DFT results

| Formula | Space group | Functional | Computed E_g [eV] |
|---|---|---|---|
| InGaAlN3 | Cc | HSE06@PBE | 2.46 |